DFT results

r2SCAN run on Ca2Au9Bi [R-3m, No. 166] finished: N(EF) with SOC = 0.27 per eV per atom